When AlMe2Cl adsorbed on α-cristobalite SiO2(101) with 2.4 OSiMe3 and 2.4 OH per nm² (adsorbed without dissociation, 0.61/nm²) is calculated with r2SCAN+rVV10 (remark: distant slab atoms move, so it may depend on the cell's size; one of several forms of this termination), the shortest bond from adsorbate Al to surface O is 1.96 Å, the largest Al-Cl bond length change, adsorbed minus free molecule is 0.051 Å and the largest Al-C bond length change, adsorbed minus free molecule is 0.028 Å.